Computed values

formula; space group; case; functional; specific surface energy [J m⁻²]
Zr₂Fe₃Si (101̄2) surface; #194; outermost layer Zr, subsurface 2 Fe, Zr and Fe; r2SCAN; 2.38
CuAuSeS3; P21/m; (001) surface, ending in S over Cu; r2SCAN; 0.25
TiNb₂C₃ (131) surface; #12; outermost layer TiNb₂C₃, subsurface TiNb₂C₃; r2SCAN; 1.65
CaZnSn (0001) surface; #194; outermost layer a half layer of Ca, subsurface ZnSn; r2SCAN; 0.79
Ba₃Zr₂Se₇ (001) surface; #139; outermost layer Se, subsurface Ba; r2SCAN+rVV10; 0.42
Ba₂SmNbO₆ (110) surface; #225; outermost layer 2 O, subsurface Ba₂SmNbO₂; r2SCAN; 1.30
IrGa3; P42/mnm; (111) surface, ending in half a plane of Ga over Ga; r2SCAN; 0.83
Zr₃Ru₄In (101̄1) surface; #166; outermost layer a half layer of In, subsurface Ru; r2SCAN; 2.37